Calculated properties

* NbZr₄C₅ [R3̄m], nitrogen substitutional on carbon (N(C)) (site 1 of 3), 5% N-doped: PBEsol+DMFT max. long-lived d moment (PM state) 0.089 μB, maximum equal-time d-shell moment 1.648 μB
* FeHfBa₂O₆ [Fm3̄m], neutral hafnium on the barium site (Hf(Ba)), supercell size: 30 atoms: PBEsol+DMFT max. long-lived d moment (PM state) 4.700 μB, maximum equal-time d-shell moment 4.728 μB